Calculated properties

ZrCu2P2 in Cmcm; r2SCAN; bare conduction-electron plasma energy E_p: 3.90 eV; unscreened plasma energy (minimum over polarisation directions): 2.43 eV; lowest plasmon frequency: 18.86 eV; solar energy absorption of an opaque layer: 42 %; visible light transmittance of a 10 nm film: 21 %; hyperbolic bandwidth: 0.00 eV
6H-cesium nickel fluoride; r2SCAN+U; volume magnetization μ_0M: 0.10 T; vs measured: CsNiF3 (phase not stated): saturation moment per atom 0.12 μB (4.2 K, not the form ordering near 2.7 K)
SmMoO4Cl in C2/m; r2SCAN shifted to the HSE06 gap; real part of the refractive index for E ∥ b at 589 nm: 1.89; 589 nm refractive index for polarization 7° off the c-axis: 2.02; 589 nm index of refraction with vibration direction approximately normal to (100): 2.03
orthorhombic CaCl₅Cs₂Na in No. 36; HSE06; computed band gap: 6.25 eV
orthorhombic MnNaO₃Yb in No. 63; r2SCAN+U; conduction-band mass along the layers: 38 m_0; electron density-of-states effective mass: 20 m_0; effective conduction band density of states (300 K): 2.3e+21 cm^-3; energy of the next same-spin conduction band above the lowest conduction band: 0.00 eV; hole effective mass m_h*: 6.1 m_0; in-plane hole effective mass: 5.8 m_0
tetragonal As₂CaMnRh in No. 119; r2SCAN; shear modulus: 25.7 GPa; Young's modulus (Y): 68.9 GPa; Poisson's ratio: 0.34; theoretical density: 6.17 g/cc; bulk modulus: 67.8 GPa; universal anisotropy index A^U: 1.1
monoclinic Al₄Pd₂Sr₃ in No. 12; r2SCAN; real part ε_1 of the complex permittivity for 633 nm light: -8.7; dielectric loss factor ε″ at 633 nm wavelength: 13
tetragonal AgBaNaSe₄Sn in No. 82; r2SCAN+rVV10 shifted to the HSE06 gap; ordinary index n_o at 589 nm (E ⊥ c): 2.77; refractive index n_c at 589 nm: 2.60
trigonal Br₆CsPuSr in No. 163; r2SCAN+U; E_form: -2.15 eV atom⁻¹
NbV2Mo in Pmma; r2SCAN; spectral position of the reflectivity minimum: 420 nm; reflectivity at the dip wavelength: 55 %
La3NiAg in C2/m; r2SCAN; N(E_F): 0.81 per eV per atom
CaTi2O4 in I41/a; r2SCAN+U; zz component of the Ca electric-field-gradient tensor in its principal axis system: -0.54 ×10²¹ V/m²; (V_xx − V_yy)/V_zz at the Ca site: 0.04; absolute value of eQV_zz/h at the calcium nucleus: 0.532 MHz; maximum calcium nuclear quadrupole resonance (NQR) frequency: 0.114 MHz; zz component of the Ti electric-field-gradient tensor in its principal axis system: 3.04 ×10²¹ V/m²; (V_xx − V_yy)/V_zz at the Ti site: 0.43
tetragonal La₂Ni₃P₄Rh in No. 115; r2SCAN; volume magnetization μ_0M: 0.091 T; spin polarization of the density of states at the Fermi level: 4 %
Nb3ZnC2 in P63/mmc; r2SCAN; product of resistivity and electron mean free path along the least favourable axis: 32.4 ×10⁻¹⁶ Ω m²
monoclinic C₄H₁₄I₆N₂Pb in No. 14; r2SCAN+rVV10; E_above_hull: 78 meV atom⁻¹; E_coh per atom: 3.45 eV atom⁻¹; theoretical density: 3.74 g/cc; energy of formation including the spin-orbit interaction: -0.288 eV atom⁻¹
monoclinic Ca₄Pt₄Si₃ in No. 15; r2SCAN; average net Bader charge per Ca atom: 1.39 e; average net Bader charge per Pt atom: -1.66 e; average net Bader charge per Si atom: 0.36 e
trigonal Ag₄In₂Mg₃Zn₂ in No. 164; r2SCAN; ε_2^inter(0.5 eV): 48; ε_2^inter(0.75 eV): 44; ε_2^inter(1 eV): 44; ε_2^inter(1.25 eV): 40; ε_2^inter(1.5 eV): 26; ε_2^inter(2 eV): 30
tetragonal MnPt₃Rh₁₂ in No. 123; r2SCAN; average net Bader charge per Mn atom: 0.90 e; average net Bader charge per Rh atom: 0.00 e; average net Bader charge per Pt atom: -0.30 e
orthorhombic Al₂Au₅La in No. 71; r2SCAN; zz component of the La electric-field-gradient tensor in its principal axis system: -8.93 ×10²¹ V/m²; (V_xx − V_yy)/V_zz at the La site: 0.95; absolute value of eQV_zz/h at the lanthanum nucleus: 44.5 MHz; maximum lanthanum nuclear quadrupole resonance (NQR) frequency: 8.60 MHz; zz component of the Al electric-field-gradient tensor in its principal axis system: 2.34 ×10²¹ V/m²; (V_xx − V_yy)/V_zz at the Al site: 0.53
cubic InMgRhZr in No. 216; r2SCAN; electron band mass: 0.78 m_0
tetragonal IrRh in No. 123; r2SCAN; electronic density of states N(E_F) with SO coupling: 1.07 per eV per atom; binding energy per atom relative to free atoms (SOC included): 5.85 eV atom⁻¹
monoclinic Ir₂NTi₆ in No. 12; r2SCAN; computed band gap: 0.00 eV
cubic La₄O₁₉Rh₆ in No. 197; r2SCAN; atomic volume: 12.4 A^3/atom
rhombohedral As₂TiY in No. 166; r2SCAN; real part ε_1 of the complex permittivity for 633 nm light: 9.3; dielectric loss factor ε″ at 633 nm wavelength: 12